- CsAgI2 (Cmc2_1): HSE06 calculated E_g (direct) 3.54 eV
- LuMoO3 (Pnma): r2SCAN atomic volume 11.8 Å³/atom
- Zn2Ni2O5 (C2/m): r2SCAN+U formation enthalpy -1.23 eV per atom
- NiB3 (I4/mmm): r2SCAN atomic volume 7.3 Å³/atom
- CaTh2Sc (Fm-3m): r2SCAN mass per unit volume 7.27 g cm⁻³, signed distance to the hull of all other phases (positive above) 247 meV per atom, cohesion energy 4.25 eV per atom, N(E_F) 1.07 per eV per atom
- NiHf2O5 (Cmcm): r2SCAN+U mass per unit volume 7.82 g cm⁻³, signed distance to the hull of all other phases (positive above) 105 meV per atom
- Ca2ZrS4 (Cmmm): r2SCAN+rVV10 mass per unit volume 2.88 g cm⁻³, signed distance to the hull of all other phases (positive above) 9 meV per atom, cohesion energy 5.43 eV per atom
- LiRh2Ga (Fm-3m): PBEsol compression modulus 173 GPa
- WCo3 (10-10) (P-6m2): r2SCAN surface formation energy 2.03 J/m^2
- BPTeSe3 (P-1): r2SCAN+rVV10 mass per unit volume 4.29 g cm⁻³, signed distance to the hull of all other phases (positive above) 24 meV per atom, cohesion energy 3.56 eV per atom
- Cr2CoGa2 (I4/mmm): BEEF-vdW formation enthalpy -0.09 eV per atom
- Cu3PdSbSe5 (P212121): r2SCAN+rVV10 atomic volume 21.4 Å³/atom